When a neutral Bi vacancy in Cs5CuBi2 [R-3m] (32-atom cell, from the pure elements) is calculated with r2SCAN+D4, the formation enthalpy is 3.5 eV.

When CrPd4 [I4/m] is calculated with r²SCAN (remark: not the ground state), the D(E) averaged from about 0.2 eV below to about 0.2 eV above EF is 1.137 states/eV per atom, the spin polarization around the Fermi energy is 71.07 % and the max. atomic spin moment ms is 3.488 μ_B.

We ran GGA-PBEsol on In on the Ag site (InAg) (site 1 of 3) in Ag₉Mg₂Sr [C2/m, no. 12] (1 out of 27) (remark: doubtful) and found that its substitution energy E_sub is -0.2 eV.

When Sn on the Al site (SnAl) in Al₂Ti₅C₃ MAX phase (1 out of 8) is calculated with N12, the D(E) averaged from about 0.4 eV below to about 0.4 eV above EF is 0.360 states/eV per atom.